DFT results

Ge5SiN8 (R-3m), +1.5% biaxial strain in the (11-20) plane
functional: DFT-PBE
remark: doubtful
electron effective mass: 0.20 m_0

ScBiO₃ (R3m, rhombohedral)
functional: DFT-PBE
electron effective mass: 0.52 m_0

Al4P3Sb (Cm), +1.2% shear strain between [010] and [001]
functional: WC
remark: doubtful
electron effective mass: 0.32 m_0

LaAs₃O₈ (Cm, monoclinic)
functional: TPSS
electron effective mass: 1.34 m_0

AlInZn₃O₆ (R3m, rhombohedral), (0001)-plane biaxial strain: -3%
functional: DFT-PBEsol
electron effective mass: 0.25 m_0

ordered CdS₀.₇₅Te₀.₂₅ (Amm2, orthorhombic), (010)-plane biaxial strain: +2%
functional: DFT-PBE
remark: doubtful: the gap is so narrow that the bands may be inverted
electron effective mass: 0.08 m_0

Ti₂ZrGeO₈ (Cm, monoclinic), under +1.5% shear between [100] and [010]
functional: DFT (LDA)
remark: doubtful
electron effective mass: 0.98 m_0

InS, 2D slab, uniaxial strain of -0.8% in the sheet plane, transverse to the shortest primitive vector
functional: DFT-PBE
electron effective mass: 0.24 m_0

Hf2S3Se (P3m1), at 4 GPa
functional: PBE+D3(BJ)
remark: doubtful: the gap is so narrow that the bands may be inverted
electron effective mass: 0.47 m_0

rutile ZnF2 (P42/mnm), -1.5% uniaxial strain along [001]
functional: DFT-PBE
electron effective mass: 0.44 m_0

rhombohedral TiBaO₃ (R3m, rhombohedral)
functional: revPBE
electron effective mass: 0.95 m_0
measured: TiBaO3 (P4mm): electron mass = 6.5 m_e (n-type)

Ga₃PAs₂ (Pmm2, orthorhombic)
functional: GLLB-SC
electron effective mass: 0.08 m_0

ZnCdMgS₃ (P3m1, trigonal)
functional: DFT-PBE
electron effective mass: 0.19 m_0

Ga₆P₅As (P4̄m2, tetragonal), -0.5% [100] uniaxial strain
functional: DFT-PBEsol
remark: doubtful
electron effective mass: 0.37 m_0

ZrSc₂SrO₆ (R32, rhombohedral)
functional: DFT (LDA)
electron effective mass: 0.69 m_0

ordered In₀.₅Al₀.₅P (P4̄m2, tetragonal)
functional: MS2
electron effective mass: 0.34 m_0

AlGa₂LuS₆ (R3, rhombohedral)
functional: DFT-r2SCAN
electron effective mass: 0.40 m_0

TaAgCs₂S₄ (Fddd, orthorhombic), -1.5% [100] uniaxial strain
functional: AM05
remark: doubtful
electron effective mass: 2.82 m_0

Zn₄CdMgO₆ (P2/m, monoclinic), +1.6% biaxial strain parallel to (001), zero out-of-plane strain
functional: DFT-PBEsol
electron effective mass: 0.17 m_0

gamma-CuBr (F4̄3m, cubic)
functional: GFN1-xTB (tight binding)
electron effective mass: 0.32 m_0
measured: electron mass = 0.21 m_e (zinc blende)

ordered Sc₀.₆Al₀.₄N (R3̄m, rhombohedral)
functional: DFT-PBEsol
electron effective mass: 0.32 m_0

antifluorite K₂Te, under +6.75% shear between [001] and [110]
functional: AM05
electron effective mass: 0.31 m_0

CSiO₄ (Cmmm, orthorhombic)
functional: DFT-PBE
remark: doubtful
electron effective mass: 0.49 m_0

ScBi2AlO6 (R3), +3% biaxial strain in the (0001) plane
functional: SCAN
electron effective mass: 0.53 m_0

ordered AlSe₀.₈₇₅S₀.₁₂₅ (P3m1, trigonal)
functional: PBE+D3(BJ)
electron effective mass: 0.67 m_0

BiSr₂AsO₆ (I4/m, tetragonal)
functional: DFT-PBE
electron effective mass: 0.45 m_0

Bi5SbSeTe8, sheet, -1% biaxial strain in its plane
functional: DFT-r2SCAN
electron effective mass: 0.12 m_0

AlScCu₂O₄ (P2/m, monoclinic)
functional: mBJ
remark: doubtful
electron effective mass: 0.77 m_0

ordered AlSe₀.₇₅S₀.₂₅ (P3m1, trigonal)
functional: mBJ
electron effective mass: 0.69 m_0

SrSe2 (I4/mmm)
functional: DFT-r2SCAN
electron effective mass: 0.49 m_0

ScSbSeTe2, sheet
functional: DFT-r2SCAN
remark: doubtful
electron effective mass: 0.37 m_0

2H-SnS2 (P-3m1), +1.6% biaxial strain in the (0001) plane
functional: GLLB-SC
electron effective mass: 0.43 m_0